Relaxed structures from a DFT study of these cases:
- tricarbonyl(trimethylenemethane)ruthenium adsorbed on a full inhibitor layer of butanethiol (bound by BuSH + OH* → C4H9S* + H2O; 4.1 per nm²) on amorphous MoO3 with 4.1 OH per nm² (a model of molybdenum's native oxide)
- the reaction [C4H9S]* + Ru(tmm)(CO)3 → [C4H9S]Ru(tmm)(CO)2* + CO (Ru(tmm)(CO)3 = tricarbonyl(trimethylenemethane)ruthenium) at a full inhibitor layer of butanethiol (bound by BuSH + OH* → C4H9S* + H2O; 4.1 per nm²) on amorphous MoO3 with 4.1 OH per nm² (a model of molybdenum's native oxide)
- the reaction Ru(tmm)(CO)3 → Ru(tmm)(CO)2* + CO (Ru(tmm)(CO)3 = tricarbonyl(trimethylenemethane)ruthenium) at a full inhibitor layer of butanethiol (bound by BuSH + OH* → C4H9S* + H2O; 4.1 per nm²) on amorphous MoO3 with 4.1 OH per nm² (a model of molybdenum's native oxide)
- tricarbonyl(trimethylenemethane)ruthenium adsorbed on a full inhibitor layer of butanethiol (bound by BuSH + OH* → C4H9S* + H2O; 4.1 per nm²), less one molecule per cell, on amorphous MoO3 with 4.1 OH per nm² (a model of molybdenum's native oxide)
- the reaction O-H* + Ru(tmm)(CO)3 → O-Ru(CO)3(tmm·H)* (Ru(tmm)(CO)3 = tricarbonyl(trimethylenemethane)ruthenium) at a full inhibitor layer of butanethiol (bound by BuSH + OH* → C4H9S* + H2O; 4.1 per nm²), less one molecule per cell, on amorphous MoO3 with 4.1 OH per nm² (a model of molybdenum's native oxide)
- the reaction [C4H9S]* + Ru(tmm)(CO)3 → [C4H9S]Ru(tmm)(CO)2* + CO (Ru(tmm)(CO)3 = tricarbonyl(trimethylenemethane)ruthenium) at a full inhibitor layer of butanethiol (bound by BuSH + OH* → C4H9S* + H2O; 4.1 per nm²), less one molecule per cell, on amorphous MoO3 with 4.1 OH per nm² (a model of molybdenum's native oxide)
- the reaction Ru(tmm)(CO)3 → Ru(tmm)(CO)2* + CO (Ru(tmm)(CO)3 = tricarbonyl(trimethylenemethane)ruthenium) at a full inhibitor layer of butanethiol (bound by BuSH + OH* → C4H9S* + H2O; 4.1 per nm²), less one molecule per cell, on amorphous MoO3 with 4.1 OH per nm² (a model of molybdenum's native oxide)

They can include metastable forms and reference structures, such as a clean host or a free molecule. Learned potentials proposed many of the starting structures, and made any amorphous part.

A slab (C31H60Mo24O72RuS6), relaxed in r2SCAN+rVV10 with the first 43 atoms held:
194
Lattice="13 0 0 -6.5 11.2583 0 0 0 32.5" pbc="T T F"
O -2.151 4.494 6
O -0.95 9.185 7.229
O 8.567 1.091 7.396
Mo -2.117 4.834 7.626
O -1.539 6.527 7.747
O 6.435 5.624 7.984
O 9.152 5.327 8.115
O -0.499 4.087 8.322
O 10.257 3.019 8.43
O 5.813 8.746 8.506
O 2.169 2.164 8.592
O 3.189 4.625 8.637
Mo -1.074 8.255 8.609
O 0.763 7.199 8.722
Mo 8.963 1.84 8.828
O 2.924 8.847 8.979
O 7.749 3.328 9.081
Mo 7.602 5.463 9.164
O -2.623 8.65 9.317
O 4.824 2.537 9.488
Mo 2.947 3.269 9.6
O 0.022 9.267 9.84
O 9.829 0.616 9.915
O -0.38 1.605 9.937
O 7.693 7.056 9.885
Mo 1.635 8.255 9.87
Mo -0.291 3.282 9.985
O -5.095 9.765 10.029
O 7.378 1.193 10.089
Mo 6.277 8.704 10.109
O -2.503 11.09 10.23
Mo 6.331 2.698 10.397
O 1.331 3.843 10.587
O 6.424 4.612 10.554
O -1.199 6.78 10.633
O 5.244 7.024 10.683
O 5.21 9.742 10.908
Mo -3.538 9.984 10.949
O 9.081 5.018 10.977
O -1.529 3.874 11.064
O 2.178 7.141 11.236
O 3.85 4.557 11.278
O 2.118 9.838 11.312
O 3.039 2.069 11.51
Mo 9.003 0.253 11.624
O 9.061 2.464 11.736
Mo 4.891 5.773 11.891
O -2.715 8.59 11.945
O 5.967 2.459 12.056
Mo 9.663 4.058 12.3
Mo -1.511 7.238 12.254
O 7.325 8.282 12.372
O -4.082 10.875 12.371
O 10.294 0.211 12.687
O 7.49 0.502 12.808
O 0.141 7.75 12.756
O 0.759 1.87 12.891
O 6.141 5.138 13.047
O -2.13 5.754 12.961
O 3.918 6.666 13.098
Mo 2.687 1.624 13.152
Mo 1.956 7.123 13.223
O 11.098 3.089 13.513
O 4.543 0.83 13.644
O 8.607 4.436 13.637
Mo 6.274 1.222 13.958
O 3.081 3.017 14.01
O 1.481 5.703 14.003
Mo 7.146 8.437 14.085
Mo -0.532 2.176 14.174
O -1.903 8.132 14.384
O 2.198 8.352 14.359
O 5.632 9.343 14.365
O 6.603 2.905 14.603
O 6.994 6.796 14.8
O 1.91 0.624 14.909
Mo 6.683 4.818 14.89
O -4.43 9.123 14.89
O 11.901 0.702 15.006
O 6.631 0.335 15.346
O 0.218 3.138 15.333
O 3.058 10.794 15.496
O 5.205 4.899 15.655
Mo 4.608 10.306 15.888
Mo -2.403 8.281 16.028
O 7.822 4.803 16.304
H 3.139 5.776 16.322
O -3.275 6.629 16.289
S -2.278 10.756 16.39
Mo -4.785 11.026 16.477
S 4.237 8.115 16.59
O 6.618 10.231 16.571
H 1.497 5.388 16.709
H 1.862 8.282 16.66
S 9.687 2.679 16.821
H 7.35 2.278 16.898
O -1.011 8.073 16.959
S -1.109 4.974 17.058
H 2.932 3.427 17.171
Mo 9.586 4.974 17.207
C 2.479 5.549 17.162
C 2.618 8.088 17.425
H 8.302 0.915 17.479
H 7.746 6.963 17.545
C 8.162 1.995 17.571
O 1.623 0.975 17.656
H 0.588 3.504 17.719
H 6.655 8.312 17.727
H -0.994 2.73 17.765
C 2.99 4.288 17.84
S -4.086 9.016 17.914
H -0.494 10.837 17.913
C -0.437 3.626 18.066
H 4.036 4.415 18.137
C 2.429 6.745 18.113
C 7.546 7.849 18.147
H 2.616 8.93 18.13
C -1.569 10.96 18.072
S 4.219 11.096 18.06
H 5.158 1.843 18.207
H 3.532 1.284 18.503
H 1.465 6.773 18.637
C 4.58 1.046 18.687
H 2.423 4.055 18.748
H -1.919 10.137 18.695
O 9.236 5.084 18.847
H 3.193 6.632 18.89
H 5.287 9.19 18.921
C 7.851 2.408 18.998
H 7.605 3.472 19.029
H 6.345 10.602 19.039
H 6.449 5.573 19.222
C 5.328 10.247 19.21
H 6.936 1.883 19.274
H 5.307 6.894 19.287
H -0.729 7.088 19.324
C -0.496 3.81 19.569
C 7.347 7.486 19.61
H 9.889 2.46 19.696
C 6.203 6.49 19.771
H -0.464 1.69 19.86
H -1.526 3.992 19.896
H 0.082 4.693 19.86
C 8.915 2.102 20.043
H 1.11 2.431 19.958
H 8.268 7.058 20.018
H -2.358 6.761 20.099
C -1.414 7.29 20.138
H 0.687 8.912 20.148
C 4.797 1.044 20.2
H 9.009 1.017 20.151
H 7.139 8.392 20.19
C 0.064 2.566 20.254
H 2.806 9.997 20.345
H 5.811 0.704 20.441
H 5.224 3.161 20.396
H 4.122 0.302 20.642
H 3.526 2.752 20.613
C 4.887 10.423 20.657
C 4.545 2.414 20.814
C -1.353 8.559 20.789
H 3.761 8.595 20.785
H 11.258 0.226 20.892
C -0.033 9.092 20.939
C 3.614 9.661 21.003
C 5.907 6.169 21.229
H 8.542 3.824 21.297
H 5.065 5.481 21.324
H 5.705 10.067 21.296
C 8.577 2.735 21.385
O 2.112 5.799 21.51
H 0.109 9.997 21.518
H 7.6 2.4 21.746
H 6.773 5.711 21.715
C -0.058 2.608 21.769
C 1.131 6.333 21.769
H 5.657 7.077 21.785
H 4.689 2.402 21.896
H -3.169 8.218 21.923
C -2.199 8.701 21.932
H 9.317 2.489 22.149
H -1.103 2.698 22.077
H 0.35 1.703 22.226
H 0.482 3.461 22.187
Ru -0.476 7.284 22.18
H -2.114 9.594 22.539
C 3.208 9.846 22.457
H 2.313 9.273 22.695
H 3.002 10.898 22.673
C -1.507 5.819 22.852
H 4.004 9.521 23.132
O -2.179 4.971 23.225
C 0.108 7.957 23.873
O 0.435 8.397 24.878

A slab (C31H60Mo24O72RuS6), relaxed in r2SCAN+rVV10 with the first 43 atoms held:
194
Lattice="13 0 0 -6.5 11.2583 0 0 0 32.5" pbc="T T F"
O -2.151 4.494 6
O -0.95 9.185 7.229
O 8.567 1.091 7.396
Mo -2.117 4.834 7.626
O -1.539 6.527 7.747
O 6.435 5.624 7.984
O 9.152 5.327 8.115
O -0.499 4.087 8.322
O 10.257 3.019 8.43
O 5.813 8.746 8.506
O 2.169 2.164 8.592
O 3.189 4.625 8.637
Mo -1.074 8.255 8.609
O 0.763 7.199 8.722
Mo 8.963 1.84 8.828
O 2.924 8.847 8.979
O 7.749 3.328 9.081
Mo 7.602 5.463 9.164
O -2.623 8.65 9.317
O 4.824 2.537 9.488
Mo 2.947 3.269 9.6
O 0.022 9.267 9.84
O 9.829 0.616 9.915
O -0.38 1.605 9.937
O 7.693 7.056 9.885
Mo 1.635 8.255 9.87
Mo -0.291 3.282 9.985
O -5.095 9.765 10.029
O 7.378 1.193 10.089
Mo 6.277 8.704 10.109
O -2.503 11.09 10.23
Mo 6.331 2.698 10.397
O 1.331 3.843 10.587
O 6.424 4.612 10.554
O -1.199 6.78 10.633
O 5.244 7.024 10.683
O 5.21 9.742 10.908
Mo -3.538 9.984 10.949
O 9.081 5.018 10.977
O -1.529 3.874 11.064
O 2.178 7.141 11.236
O 3.85 4.557 11.278
O 2.118 9.838 11.312
O 3.038 2.07 11.512
Mo 9.002 0.253 11.624
O 9.061 2.465 11.733
Mo 4.891 5.772 11.892
O -2.714 8.591 11.947
O 5.965 2.459 12.056
Mo 9.666 4.057 12.297
Mo -1.51 7.239 12.254
O 7.327 8.284 12.369
O -4.082 10.877 12.371
O 10.292 0.21 12.687
O 7.489 0.503 12.807
O 0.143 7.751 12.751
O 0.76 1.877 12.902
O 6.14 5.139 13.049
O -2.13 5.757 12.963
O 3.916 6.666 13.098
Mo 2.688 1.628 13.155
Mo 1.957 7.122 13.223
O 11.096 3.085 13.51
O 4.541 0.829 13.646
O 8.61 4.433 13.635
Mo 6.273 1.22 13.959
O 3.087 3.019 14.011
O 1.477 5.703 14.002
Mo 7.153 8.432 14.084
Mo -0.54 2.17 14.18
O -1.886 8.141 14.387
O 2.195 8.353 14.358
O 5.635 9.326 14.376
O 6.605 2.9 14.604
O 7.017 6.789 14.798
O 1.911 0.63 14.917
Mo 6.7 4.814 14.889
O -4.425 9.128 14.886
O 11.896 0.685 14.991
O 6.63 0.331 15.345
O 0.193 3.125 15.357
O 3.058 10.791 15.512
O 5.228 4.901 15.666
Mo 4.608 10.294 15.897
Mo -2.396 8.285 16.028
O 7.847 4.793 16.295
H 3.145 5.774 16.307
O -3.248 6.622 16.282
S -2.281 10.762 16.396
Mo -4.785 11.027 16.48
S 4.227 8.104 16.585
O 6.616 10.239 16.573
H 1.51 5.353 16.684
H 1.855 8.277 16.658
S 9.737 2.682 16.797
H 7.401 2.274 16.864
O -1.013 8.094 16.977
H 2.977 3.42 17.141
S -1.078 4.996 17.111
C 2.485 5.532 17.143
Mo 9.614 4.97 17.202
H 8.354 0.909 17.438
C 2.608 8.072 17.423
C 8.212 1.988 17.537
H 7.754 6.942 17.491
O 1.638 0.966 17.671
H 0.611 3.503 17.74
H 6.652 8.282 17.675
H -0.979 2.749 17.818
C 3.019 4.278 17.815
S -4.097 8.997 17.895
H -0.515 10.785 17.945
C -0.404 3.637 18.109
H 4.062 4.421 18.115
C 2.408 6.725 18.098
C 7.54 7.819 18.101
H 2.606 8.907 18.135
C -1.587 10.96 18.084
S 4.225 11.081 18.07
H 5.2 1.838 18.166
H 3.566 1.326 18.513
H 1.43 6.753 18.598
C 4.613 1.067 18.678
H 2.454 4.027 18.72
H -1.992 10.166 18.712
O 9.24 5.067 18.837
H 3.157 6.611 18.891
H 5.37 9.208 18.904
C 7.895 2.392 18.965
H 7.629 3.452 18.998
H 6.42 5.532 19.12
H 6.365 10.662 19.056
H 6.99 1.851 19.238
H 5.287 6.859 19.188
C 5.362 10.259 19.212
H -1.927 7.81 19.431
C -0.428 3.822 19.613
C 7.321 7.437 19.557
H 9.934 2.462 19.657
C 6.172 6.441 19.681
H 1.136 2.376 19.938
H 0.166 4.7 19.892
H -0.475 1.713 19.979
C 8.962 2.104 20.012
H -1.452 4.008 19.957
H 8.236 7.011 19.978
H 9.063 1.021 20.135
H 7.095 8.334 20.143
C 4.868 1.09 20.185
H -1.939 6.159 20.228
C 0.121 2.574 20.299
H 5.325 3.205 20.327
C -1.656 7.202 20.284
H 5.882 0.741 20.414
H -0.575 9.628 20.376
H 2.835 9.862 20.404
H 3.628 2.815 20.597
H 4.193 0.373 20.66
H 3.89 8.495 20.702
C 4.913 10.382 20.662
C 4.65 2.474 20.778
H 11.225 0.171 20.921
C 3.693 9.533 21
C 5.851 6.099 21.128
C -0.523 7.578 21.069
H 8.579 3.842 21.243
H 4.969 5.459 21.202
C -0.335 8.988 21.215
C 8.626 2.755 21.347
H 5.756 10.063 21.287
O -4.3 10.113 21.368
H 6.683 5.578 21.606
H 7.656 2.416 21.721
H 5.654 7.005 21.709
C -3.478 9.38 21.689
C 0.111 2.682 21.816
H 4.823 2.48 21.856
H 0.431 9.352 21.889
H 9.374 2.524 22.109
H -0.9 2.868 22.191
H 0.747 3.504 22.155
H 0.477 1.766 22.282
H -0.572 5.759 22.25
C -0.329 6.814 22.262
Ru -2.137 8.145 22.261
C 3.352 9.59 22.482
H 2.524 8.923 22.729
C -3.36 6.801 22.849
H 3.071 10.603 22.782
H 0.44 7.12 22.962
H 4.208 9.291 23.091
O 8.939 5.96 23.183
C -1.821 8.961 23.964
O -1.588 9.447 24.973

A slab (C24H54Mo24O69S6), relaxed in r2SCAN+rVV10 with the first 43 atoms held:
177
Lattice="13 0 0 -6.5 11.2583 0 0 0 30" pbc="T T F"
O -2.151 4.494 6
O -0.95 9.185 7.229
O 8.567 1.091 7.396
Mo -2.117 4.834 7.626
O -1.539 6.527 7.747
O 6.435 5.624 7.984
O 9.152 5.327 8.115
O -0.499 4.087 8.322
O 10.257 3.019 8.43
O 5.813 8.746 8.506
O 2.169 2.164 8.592
O 3.189 4.625 8.637
Mo -1.074 8.255 8.609
O 0.763 7.199 8.722
Mo 8.963 1.84 8.828
O 2.924 8.847 8.979
O 7.749 3.328 9.081
Mo 7.602 5.463 9.164
O -2.623 8.65 9.317
O 4.824 2.537 9.488
Mo 2.947 3.269 9.6
O 0.022 9.267 9.84
O 9.829 0.616 9.915
O -0.38 1.605 9.937
O 7.693 7.056 9.885
Mo 1.635 8.255 9.87
Mo -0.291 3.282 9.985
O -5.095 9.765 10.029
O 7.378 1.193 10.089
Mo 6.277 8.704 10.109
O -2.503 11.09 10.23
Mo 6.331 2.698 10.397
O 1.331 3.843 10.587
O 6.424 4.612 10.554
O -1.199 6.78 10.633
O 5.244 7.024 10.683
O 5.21 9.742 10.908
Mo -3.538 9.984 10.949
O 9.081 5.018 10.977
O -1.529 3.874 11.064
O 2.178 7.141 11.236
O 3.85 4.557 11.278
O 2.118 9.838 11.312
O 3.039 2.067 11.52
Mo 9.007 0.252 11.625
O 9.065 2.463 11.742
Mo 4.888 5.775 11.89
O -2.72 8.585 11.938
O 5.965 2.456 12.056
Mo 9.662 4.06 12.304
Mo -1.512 7.238 12.254
O 7.32 8.295 12.382
O -4.08 10.872 12.375
O 10.297 0.206 12.688
O 7.491 0.5 12.805
O 0.14 7.752 12.756
O 0.769 1.861 12.926
O 6.145 5.141 13.039
O -2.129 5.752 12.958
O 3.918 6.67 13.097
Mo 2.699 1.62 13.164
Mo 1.957 7.138 13.224
O 11.104 3.101 13.52
O 4.547 0.813 13.647
O 8.606 4.436 13.641
Mo 6.276 1.217 13.956
O 3.099 3.015 14.016
O 1.49 5.73 14.03
Mo 7.151 8.438 14.098
Mo -0.532 2.187 14.193
O 2.212 8.384 14.338
O -1.921 8.12 14.364
O 5.654 9.359 14.408
O 6.591 2.904 14.598
O 6.981 6.795 14.8
O 1.963 0.619 14.949
Mo 6.659 4.815 14.885
O -4.426 9.113 14.917
O 11.893 0.715 15.015
O 6.645 0.333 15.341
O 0.213 3.138 15.365
O 3.071 10.796 15.49
O 5.171 4.9 15.629
Mo 4.615 10.32 15.916
Mo -2.44 8.258 16.004
O 7.776 4.804 16.316
O -3.337 6.622 16.253
H 3.149 5.751 16.359
S -2.233 10.716 16.449
Mo -4.75 11.052 16.531
S 4.236 8.125 16.606
H 1.86 8.255 16.621
O 6.623 10.317 16.625
H 1.51 5.347 16.736
H 7.278 2.298 16.83
S 9.621 2.683 16.852
O -1.061 7.993 16.939
S -1.158 4.975 17.033
Mo 9.543 4.986 17.208
C 2.483 5.534 17.197
H 2.962 3.417 17.258
C 2.598 8.084 17.408
H 8.193 0.95 17.501
C 8.054 2.033 17.55
H 7.69 7.002 17.544
O 1.71 1.012 17.699
H 6.634 8.376 17.748
H -1.021 2.759 17.819
H 0.548 3.563 17.799
C 3.004 4.294 17.908
S -4.089 9.017 17.935
H -0.396 10.939 17.876
C -0.491 3.675 18.108
C 2.402 6.753 18.117
H 2.565 8.937 18.096
C -1.448 10.757 18.118
S 4.156 11.117 18.071
H 4.047 4.441 18.21
C 7.513 7.885 18.159
H 4.661 1.557 18.635
H 1.424 6.792 18.612
H -1.531 9.765 18.556
H 2.432 4.068 18.814
O 9.204 5.119 18.848
C 7.681 2.491 18.947
H 3.15 6.663 18.914
C 4.489 0.555 19.045
H 7.501 3.568 18.951
H 5.227 9.229 18.979
H 3.406 0.444 19.122
H 6.25 10.663 19.137
H 6.716 2.031 19.18
H 6.425 5.592 19.166
H 5.273 6.901 19.232
C 5.232 10.288 19.264
C -0.613 3.917 19.6
C 7.3 7.5 19.615
H 9.686 2.453 19.715
C 6.159 6.494 19.73
H -1.656 4.107 19.87
H -0.046 4.812 19.881
H -0.635 1.817 20.009
C 8.687 2.139 20.034
H 8.216 7.073 20.03
H 8.733 1.049 20.143
H 0.956 2.528 20.108
H 7.072 8.396 20.204
H 2.662 10.007 20.24
C 5.081 0.435 20.448
H 6.176 0.434 20.407
C -0.095 2.701 20.364
C 4.715 10.465 20.686
H 3.597 8.634 20.794
H 11.071 0.27 20.906
H -1.707 10.724 20.868
H 4.906 2.534 20.965
C 3.425 9.703 20.964
H 5.003 5.416 21.218
C 5.826 6.132 21.169
H 8.359 3.878 21.271
H 3.502 1.566 21.406
C 4.593 1.56 21.352
C 8.344 2.789 21.366
H 5.497 10.115 21.371
H 7.349 2.496 21.708
H 6.687 5.686 21.673
H 5.533 7.018 21.739
C -0.26 2.841 21.87
H 9.059 2.512 22.144
H -1.31 2.996 22.134
H 0.304 3.697 22.25
H 4.981 1.461 22.367
H 0.089 1.951 22.397
C 2.909 9.935 22.377
H 2.689 10.994 22.54
H 1.995 9.372 22.568
H 3.65 9.634 23.121

A slab (C24H54Mo24O69S6), relaxed in r2SCAN+rVV10 with the first 43 atoms held:
177
Lattice="13 0 0 -6.5 11.2583 0 0 0 30" pbc="T T F"
O -2.151 4.494 6
O -0.95 9.185 7.229
O 8.567 1.091 7.396
Mo -2.117 4.834 7.626
O -1.539 6.527 7.747
O 6.435 5.624 7.984
O 9.152 5.327 8.115
O -0.499 4.087 8.322
O 10.257 3.019 8.43
O 5.813 8.746 8.506
O 2.169 2.164 8.592
O 3.189 4.625 8.637
Mo -1.074 8.255 8.609
O 0.763 7.199 8.722
Mo 8.963 1.84 8.828
O 2.924 8.847 8.979
O 7.749 3.328 9.081
Mo 7.602 5.463 9.164
O -2.623 8.65 9.317
O 4.824 2.537 9.488
Mo 2.947 3.269 9.6
O 0.022 9.267 9.84
O 9.829 0.616 9.915
O -0.38 1.605 9.937
O 7.693 7.056 9.885
Mo 1.635 8.255 9.87
Mo -0.291 3.282 9.985
O -5.095 9.765 10.029
O 7.378 1.193 10.089
Mo 6.277 8.704 10.109
O -2.503 11.09 10.23
Mo 6.331 2.698 10.397
O 1.331 3.843 10.587
O 6.424 4.612 10.554
O -1.199 6.78 10.633
O 5.244 7.024 10.683
O 5.21 9.742 10.908
Mo -3.538 9.984 10.949
O 9.081 5.018 10.977
O -1.529 3.874 11.064
O 2.178 7.141 11.236
O 3.85 4.557 11.278
O 2.118 9.838 11.312
O 3.04 2.067 11.519
Mo 9.007 0.252 11.624
O 9.065 2.464 11.741
Mo 4.889 5.775 11.89
O -2.72 8.585 11.938
O 5.965 2.457 12.056
Mo 9.663 4.06 12.304
Mo -1.512 7.238 12.254
O 7.321 8.293 12.381
O -4.079 10.873 12.375
O 10.298 0.208 12.687
O 7.492 0.501 12.803
O 0.141 7.75 12.756
O 0.771 1.864 12.925
O 6.146 5.141 13.039
O -2.13 5.753 12.958
O 3.919 6.669 13.097
Mo 2.7 1.621 13.164
Mo 1.957 7.134 13.223
O 11.106 3.102 13.52
O 4.548 0.814 13.648
O 8.606 4.437 13.64
Mo 6.277 1.218 13.956
O 3.101 3.016 14.014
O 1.49 5.723 14.024
Mo 7.151 8.438 14.097
Mo -0.53 2.19 14.193
O 2.21 8.376 14.343
O -1.918 8.126 14.364
O 5.654 9.361 14.405
O 6.593 2.905 14.599
O 6.98 6.796 14.801
O 1.962 0.621 14.947
Mo 6.661 4.817 14.885
O -4.426 9.114 14.913
O 11.895 0.717 15.015
O 6.647 0.333 15.34
O 0.215 3.141 15.365
O 3.071 10.796 15.485
O 5.174 4.899 15.63
Mo 4.616 10.322 15.912
Mo -2.438 8.263 16.003
O 7.779 4.807 16.314
O -3.333 6.626 16.25
H 3.146 5.756 16.352
S -2.234 10.722 16.448
Mo -4.751 11.055 16.529
S 4.24 8.127 16.606
H 1.864 8.255 16.624
O 6.624 10.315 16.621
H 1.509 5.353 16.738
H 7.281 2.308 16.832
S 9.624 2.688 16.854
O -1.058 8 16.938
S -1.155 4.978 17.035
H 2.962 3.42 17.244
Mo 9.545 4.991 17.208
C 2.485 5.537 17.193
C 2.604 8.085 17.409
H 8.191 0.956 17.5
H 7.694 7.005 17.549
C 8.056 2.039 17.55
O 1.704 1.016 17.696
H -1.016 2.76 17.813
H 0.551 3.569 17.806
H 6.637 8.379 17.752
C 3.01 4.294 17.897
S -4.086 9.023 17.933
H -0.397 10.94 17.877
C -0.49 3.677 18.11
C 2.412 6.754 18.118
H 2.57 8.938 18.098
C -1.451 10.765 18.117
S 4.157 11.122 18.066
H 4.055 4.439 18.192
C 7.517 7.889 18.162
H 4.669 1.57 18.624
H 1.438 6.791 18.621
H -1.541 9.775 18.559
H 2.443 4.067 18.806
O 9.205 5.126 18.847
C 7.684 2.496 18.948
H 3.165 6.661 18.909
C 4.489 0.571 19.038
H 7.51 3.574 18.954
H 5.23 9.235 18.974
H 3.406 0.467 19.111
H 6.252 10.669 19.135
H 6.718 2.041 19.18
H 6.441 5.594 19.183
H 5.283 6.897 19.244
C 5.234 10.293 19.26
C -0.621 3.91 19.601
C 7.309 7.508 19.619
H 9.69 2.442 19.717
C 6.173 6.497 19.742
H -1.668 4.09 19.867
H -0.065 4.809 19.89
H -0.616 1.806 19.994
C 8.688 2.136 20.035
H 8.228 7.085 20.033
H 8.725 1.046 20.143
H 0.962 2.542 20.119
H 7.08 8.404 20.207
H 2.664 10.011 20.229
H 6.171 0.444 20.406
C 5.076 0.455 20.443
C -0.095 2.696 20.363
C 4.715 10.468 20.682
H 3.598 8.636 20.783
H 11.07 0.273 20.904
H 4.908 2.558 20.942
H -1.721 10.748 20.868
C 3.424 9.705 20.955
H 5.03 5.419 21.242
C 5.846 6.143 21.185
C 4.593 1.589 21.338
H 8.379 3.876 21.276
H 3.502 1.597 21.396
C 8.35 2.788 21.368
H 5.496 10.117 21.367
H 7.349 2.508 21.705
H 6.713 5.711 21.691
H 5.544 7.031 21.748
C -0.283 2.821 21.867
H 9.057 2.499 22.148
H -1.339 2.948 22.119
H 0.255 3.687 22.261
H 4.984 1.498 22.353
H 0.082 1.936 22.392
C 2.903 9.933 22.366
H 1.985 9.373 22.55
H 2.687 10.992 22.533
H 3.638 9.624 23.113

A slab (C24H54Mo24O69S6), relaxed in r2SCAN+rVV10 with the first 43 atoms held:
177
Lattice="13 0 0 -6.5 11.2583 0 0 0 30" pbc="T T F"
O -2.151 4.494 6
O -0.95 9.185 7.229
O 8.567 1.091 7.396
Mo -2.117 4.834 7.626
O -1.539 6.527 7.747
O 6.435 5.624 7.984
O 9.152 5.327 8.115
O -0.499 4.087 8.322
O 10.257 3.019 8.43
O 5.813 8.746 8.506
O 2.169 2.164 8.592
O 3.189 4.625 8.637
Mo -1.074 8.255 8.609
O 0.763 7.199 8.722
Mo 8.963 1.84 8.828
O 2.924 8.847 8.979
O 7.749 3.328 9.081
Mo 7.602 5.463 9.164
O -2.623 8.65 9.317
O 4.824 2.537 9.488
Mo 2.947 3.269 9.6
O 0.022 9.267 9.84
O 9.829 0.616 9.915
O -0.38 1.605 9.937
O 7.693 7.056 9.885
Mo 1.635 8.255 9.87
Mo -0.291 3.282 9.985
O -5.095 9.765 10.029
O 7.378 1.193 10.089
Mo 6.277 8.704 10.109
O -2.503 11.09 10.23
Mo 6.331 2.698 10.397
O 1.331 3.843 10.587
O 6.424 4.612 10.554
O -1.199 6.78 10.633
O 5.244 7.024 10.683
O 5.21 9.742 10.908
Mo -3.538 9.984 10.949
O 9.081 5.018 10.977
O -1.529 3.874 11.064
O 2.178 7.141 11.236
O 3.85 4.557 11.278
O 2.118 9.838 11.312
O 3.038 2.068 11.52
Mo 9.005 0.252 11.623
O 9.068 2.464 11.738
Mo 4.89 5.774 11.89
O -2.712 8.59 11.94
O 5.964 2.457 12.056
Mo 9.668 4.059 12.3
Mo -1.51 7.238 12.255
O 7.336 8.302 12.375
O -4.079 10.874 12.375
O 10.294 0.208 12.688
O 7.489 0.501 12.799
O 0.144 7.745 12.759
O 0.77 1.859 12.931
O 6.154 5.146 13.034
O -2.129 5.752 12.955
O 3.916 6.658 13.1
Mo 2.7 1.622 13.165
Mo 1.946 7.086 13.224
O 11.107 3.096 13.519
O 4.547 0.814 13.648
O 8.613 4.432 13.64
O 1.466 5.637 13.944
Mo 6.276 1.217 13.953
O 3.103 3.016 14.015
Mo 7.173 8.436 14.094
Mo -0.538 2.17 14.196
O -1.915 8.118 14.368
O 2.182 8.268 14.411
O 5.672 9.343 14.415
O 6.596 2.904 14.594
O 7.018 6.79 14.79
Mo 6.681 4.816 14.878
O -4.413 9.121 14.918
O 1.967 0.624 14.952
O 11.879 0.69 14.999
O 6.651 0.333 15.337
O 0.2 3.107 15.385
O 3.071 10.73 15.501
O 5.191 4.913 15.616
Mo 4.629 10.295 15.924
Mo -2.429 8.26 16.009
O 7.791 4.802 16.314
H 3.132 5.771 16.263
O -3.325 6.624 16.265
S -2.223 10.721 16.451
Mo -4.739 11.061 16.536
S 4.288 8.099 16.629
O 6.631 10.331 16.635
H 1.506 5.353 16.685
H 1.915 8.272 16.705
H 7.279 2.327 16.81
S 9.627 2.678 16.85
O -1.047 7.996 16.941
H 2.971 3.395 17.046
S -1.146 4.966 17.038
C 2.498 5.513 17.114
Mo 9.556 4.981 17.211
H 8.169 0.959 17.473
C 8.046 2.043 17.531
H 7.67 7.039 17.515
C 2.668 8.046 17.463
O 1.723 1.021 17.704
C 3.041 4.236 17.739
H 0.567 3.573 17.81
H 6.639 8.416 17.818
H -0.994 2.756 17.854
S -4.073 9.029 17.934
H -0.391 10.974 17.881
H 4.095 4.367 18.008
C -0.47 3.681 18.126
C 2.465 6.681 18.102
C -1.439 10.769 18.12
S 4.14 11.118 18.06
C 7.528 7.9 18.17
H 2.668 8.862 18.197
H 4.622 1.557 18.648
H 1.502 6.708 18.627
H -1.502 9.772 18.551
H 2.503 3.965 18.653
C 7.67 2.49 18.932
O 9.22 5.103 18.852
H 3.233 6.532 18.87
H 7.523 3.572 18.955
H 3.397 0.412 19.134
C 4.476 0.549 19.054
H 6.691 2.054 19.149
H 6.408 5.623 19.101
H 5.291 9.356 19.139
H 6.27 10.828 19.129
C 5.263 10.439 19.303
H 5.305 6.949 19.366
C -0.58 3.949 19.614
C 7.375 7.468 19.619
H 9.671 2.362 19.695
C 6.218 6.483 19.753
H -1.632 4.039 19.905
H -0.104 4.904 19.858
C 8.661 2.079 20.012
H 8.298 7.006 19.976
H 8.667 0.987 20.093
H -0.326 1.865 20.062
H 1.151 2.786 20.156
H 7.199 8.348 20.246
H 6.169 0.465 20.411
C 0.084 2.821 20.402
C 5.074 0.439 20.455
C 4.751 10.776 20.698
H 11.072 0.594 20.777
H 3.78 10.293 20.853
H -1.689 10.719 20.872
H 4.841 2.531 20.973
H 5.172 5.298 21.243
C 5.996 6.013 21.183
H 8.453 3.795 21.304
H 3.47 1.521 21.427
C 4.561 1.548 21.363
C 8.354 2.709 21.361
H 6.89 5.528 21.579
H 6.689 10.834 21.625
H 7.335 2.483 21.686
H 5.897 9.273 21.73
H 5.756 6.852 21.842
C 5.719 10.351 21.796
C -0.108 2.97 21.904
H 9.037 2.35 22.135
H -1.17 2.962 22.164
H 0.31 3.914 22.261
H 4.96 1.461 22.375
H 0.379 2.162 22.453
C 5.197 10.699 23.183
H 11.521 0.515 23.275
H 4.252 10.19 23.383
H 5.904 10.408 23.961
